First-principles data

When an O atom (neighbours Ga at 1.86 Å (which has 4 O), Zn at 2.00 Å (4 O), Zn at 2.01 Å (4 O), Zn at 2.15 Å (4 O)) in amorphous Ga-Zn-O with Ga:Zn = 2:1 (no defects, quench no. 8, restructured to lower energy, spectral broadening 1 eV, energy calibration based on the experimental peak position of ZnO) is calculated with r2SCAN with a full core hole (remark: such values missed their lab check; a learned potential made the glass), the O K-edge XANES onset energy at σ = 0.25 Mb is 532.82 eV, the center of mass of the O K-edge XAS spectrum between 528 and 548 eV is 538.46 eV, the X-ray absorption peak energy Ep (O K edge, 1st of 3 peaks) is 534.4 eV, the photon energy of O K-edge absorption peak 2 of 3 is 537.5 eV and the O K-edge absorption peak energy (3rd of 3 peaks) is 544.4 eV.

When an O atom (neighbours Ga at 1.81 Å (which has 4 O), Ga at 1.86 Å (3 O), In at 2.14 Å (6 O); 3.06 Å from the defect) at an O vacancy (charge 0; the missing O was bonded to 1 Ga and 2 Zn; nearest metals Ga at 1.4 Å, Zn at 1.8 Å, Ga at 2.9 Å, Zn at 3.1 Å and Ga at 3.8 Å) in amorphous InGaZnO4 of low density (5.53 g/cm³) (1 eV broadening, energy scale calibrated to ZnO's measured peak) is calculated with r2SCAN with half a core hole (remark: such values missed their lab check; a learned potential made the glass), the O K-edge XANES onset energy at σ = 0.25 Mb is 532.29 eV, the center of mass of the O K-edge XAS spectrum between 528 and 548 eV is 539.37 eV, the X-ray absorption peak energy Ep (O K edge, 1st of 4 peaks) is 533.5 eV, the photon energy of O K-edge absorption peak 2 of 4 is 536.2 eV, the O K-edge absorption peak energy (3rd of 4 peaks) is 539.7 eV and the position of the 4th of 4 absorption peaks at the O K edge is 544.8 eV.

When an O atom (neighbours Ga at 1.87 Å (which has 4 O), Zn at 1.94 Å (4 O), Zn at 2.02 Å (4 O), Zn at 2.06 Å (4 O)) in amorphous Ga-Zn-O with Ga:Zn = 1:2 (pristine, quenched model 6, 1 eV broadening, energies calibrated against the measured ZnO peak) is calculated with r2SCAN with half a core hole (remark: such values missed their lab check; a learned potential made the glass), the O K-edge XANES onset energy at σ = 0.25 Mb is 532.87 eV, the center of mass of the O K-edge XAS spectrum between 528 and 548 eV is 538.96 eV, the X-ray absorption peak energy Ep (O K edge, 1st of 3 peaks) is 535.7 eV, the photon energy of O K-edge absorption peak 2 of 3 is 538.1 eV and the O K-edge absorption peak energy (3rd of 3 peaks) is 546.9 eV.

When an O atom (neighbours Ga at 1.82 Å (which has 4 O), Ga at 2.06 Å (5 O), Zn at 2.06 Å (4 O), In at 2.25 Å (6 O)) in amorphous indium gallium zinc oxide with an atomic ratio of In:Ga:Zn = 2:2:1 (pristine, quenched model 7, 1 eV broadening, energies calibrated against the measured ZnO peak) is calculated with r2SCAN with a full core hole (remark: such values missed their lab check; a learned potential made the glass), the O K-edge XANES onset energy at σ = 0.25 Mb is 532.23 eV, the center of mass of the O K-edge XAS spectrum between 528 and 548 eV is 538.95 eV, the X-ray absorption peak energy Ep (O K edge, 1st of 4 peaks) is 534.7 eV, the photon energy of O K-edge absorption peak 2 of 4 is 538.8 eV, the O K-edge absorption peak energy (3rd of 4 peaks) is 541.6 eV and the position of the 4th of 4 absorption peaks at the O K edge is 545.7 eV.

When an O atom (neighbours Ga at 1.90 Å (which has 4 O), Ga at 1.98 Å (4 O), Ga at 2.01 Å (4 O); 1.87 Å from the defect) at an O vacancy (charge +2; the missing O was bonded to 3 Ga; nearest metals Ga at 1.8 Å, Ga at 1.9 Å, Ga at 3.3 Å, Ga at 3.5 Å and Ga at 3.6 Å) in amorphous In-Ga-O with In:Ga = 1:5 (1 eV line broadening, absolute energy scale set by the measured peak of ZnO) is calculated with r2SCAN with a full core hole (remark: such values missed their lab check; a learned potential made the glass; includes a lasting rearrangement of the glass), the O K-edge XANES onset energy at σ = 0.25 Mb is 532.33 eV, the center of mass of the O K-edge XAS spectrum between 528 and 548 eV is 538.66 eV, the X-ray absorption peak energy Ep (O K edge, 1st of 4 peaks) is 533.4 eV, the photon energy of O K-edge absorption peak 2 of 4 is 537.3 eV, the O K-edge absorption peak energy (3rd of 4 peaks) is 542.0 eV and the position of the 4th of 4 absorption peaks at the O K edge is 546.3 eV.

When the mean spectrum of 8 random O atoms in amorphous indium gallium zinc oxide with an atomic ratio of In:Ga:Zn = 1:2:1 (pristine, quenched model 8, 1 eV broadening, energies calibrated against the measured ZnO peak) is calculated with r2SCAN with a full core hole (remark: such values missed their lab check; a learned potential made the glass), the O K-edge XANES onset energy at σ = 0.25 Mb is 532.23 eV, the center of mass of the O K-edge XAS spectrum between 528 and 548 eV is 538.63 eV and the O K-edge NEXAFS peak energy (sole peak) is 534.4 eV.

We ran r2SCAN with half a core hole on an O atom (neighbours Ga at 1.87 Å (which has 4 O), Zn at 2.01 Å (4 O), Zn at 2.06 Å (4 O), In at 2.15 Å (5 O)) in amorphous indium gallium zinc oxide with an atomic ratio of In:Ga:Zn = 1:3:6 (pristine, quenched model 8, 1 eV broadening, energies calibrated against the measured ZnO peak) (remark: such values missed their lab check; a learned potential made the glass) and found that its O K-edge XANES onset energy at σ = 0.25 Mb is 532.63 eV, its center of mass of the O K-edge XAS spectrum between 528 and 548 eV is 539.06 eV, its X-ray absorption peak energy Ep (O K edge, 1st of 3 peaks) is 535.3 eV, its photon energy of O K-edge absorption peak 2 of 3 is 539.3 eV and its O K-edge absorption peak energy (3rd of 3 peaks) is 545.3 eV.

We ran r2SCAN with half a core hole on an O atom (neighbours Ga at 1.82 Å (which has 4 O), Ga at 1.90 Å (3 O), Zn at 1.96 Å (4 O); 3.5 Å from the defect) at an O vacancy (charge 0; the missing O was bonded to 3 Ga; nearest metals Ga at 1.5 Å, Ga at 1.9 Å, Ga at 2.1 Å, Zn at 3.2 Å and Zn at 3.6 Å) in amorphous Ga-Zn-O with Ga:Zn = 1:1 (1 eV line broadening, absolute energy scale set by the measured peak of ZnO) (remark: such values missed their lab check; a learned potential made the glass; includes a lasting rearrangement of the glass) and found that its O K-edge XANES onset energy at σ = 0.25 Mb is 532.17 eV, its center of mass of the O K-edge XAS spectrum between 528 and 548 eV is 539.07 eV and its O K-edge NEXAFS peak energy (sole peak) is 537.6 eV.

When an O atom (neighbours Ga at 1.87 Å (which has 5 O), Zn at 1.90 Å (3 O), Ga at 1.92 Å (6 O)) in amorphous Ga-Zn-O with Ga:Zn = 5:1 (pristine, quenched model 4, 1 eV broadening, energies calibrated against the measured ZnO peak) is calculated with LAK with a full core hole on r2SCAN geometries (remark: such values missed their lab check; a learned potential made the glass), the O K-edge XANES onset energy at σ = 0.25 Mb is 532.61 eV, the center of mass of the O K-edge XAS spectrum between 528 and 548 eV is 539.00 eV, the X-ray absorption peak energy Ep (O K edge, 1st of 3 peaks) is 535.0 eV, the photon energy of O K-edge absorption peak 2 of 3 is 538.1 eV and the O K-edge absorption peak energy (3rd of 3 peaks) is 540.5 eV.

When an O atom (neighbours Ga at 1.81 Å (which has 4 O), Zn at 1.94 Å (3 O), In at 2.09 Å (5 O); 2.86 Å from the defect) at an O vacancy (charge 0; the missing O was bonded to 1 Ga and 3 Zn; nearest metals Zn at 1.6 Å, Ga at 1.7 Å, Zn at 2.3 Å, Zn at 2.5 Å and In at 3.2 Å) in amorphous indium gallium zinc oxide with an atomic ratio of In:Ga:Zn = 3:2:1 (1 eV line broadening, absolute energy scale set by the measured peak of ZnO) is calculated with r2SCAN with a full core hole (remark: such values missed their lab check; a learned potential made the glass), the O K-edge XANES onset energy at σ = 0.25 Mb is 532.24 eV, the center of mass of the O K-edge XAS spectrum between 528 and 548 eV is 538.58 eV, the X-ray absorption peak energy Ep (O K edge, 1st of 3 peaks) is 534.2 eV, the photon energy of O K-edge absorption peak 2 of 3 is 537.6 eV and the O K-edge absorption peak energy (3rd of 3 peaks) is 544.3 eV.

We ran r2SCAN with a full core hole on an O atom (neighbours Ga at 1.92 Å (which has 4 O), Zn at 1.96 Å (4 O), Zn at 2.03 Å (3 O), Zn at 2.15 Å (5 O); 2.89 Å from the defect) at an O vacancy (charge 0; the missing O was bonded to 1 Ga and 2 Zn; nearest metals Ga at 1.5 Å, Zn at 1.7 Å, Zn at 2.2 Å, Zn at 3.1 Å and Zn at 3.2 Å) in amorphous indium gallium zinc oxide with an atomic ratio of In:Ga:Zn = 1:1:4 (1 eV line broadening, absolute energy scale set by the measured peak of ZnO) (remark: such values missed their lab check; a learned potential made the glass) and found that its O K-edge XANES onset energy at σ = 0.25 Mb is 532.05 eV, its center of mass of the O K-edge XAS spectrum between 528 and 548 eV is 538.62 eV, its X-ray absorption peak energy Ep (O K edge, 1st of 3 peaks) is 535.4 eV, its photon energy of O K-edge absorption peak 2 of 3 is 537.2 eV and its O K-edge absorption peak energy (3rd of 3 peaks) is 540.1 eV.

When an O atom (neighbours Zn at 1.98 Å (which has 4 O), In at 2.11 Å (5 O), Zn at 2.14 Å (4 O), In at 2.19 Å (5 O)) in amorphous In-Zn-O with In:Zn = 2:1 (pristine, quenched model 8, 1 eV broadening, energies calibrated against the measured ZnO peak) is calculated with LAK with a full core hole on r2SCAN geometries (remark: such values missed their lab check; a learned potential made the glass), the O K-edge XANES onset energy at σ = 0.25 Mb is 531.54 eV, the center of mass of the O K-edge XAS spectrum between 528 and 548 eV is 538.00 eV, the X-ray absorption peak energy Ep (O K edge, 1st of 4 peaks) is 533.3 eV, the photon energy of O K-edge absorption peak 2 of 4 is 536.7 eV, the O K-edge absorption peak energy (3rd of 4 peaks) is 540.1 eV and the position of the 4th of 4 absorption peaks at the O K edge is 545.9 eV.